Computed values

monoclinic Ca1 Mg3 O12 Si4 in C2 by r2SCAN => strongest infrared line 902 cm-1, strongest infrared line's intensity 2037 km/mol, total infrared intensity 13818 km/mol, highest polar longitudinal frequency 1125 cm-1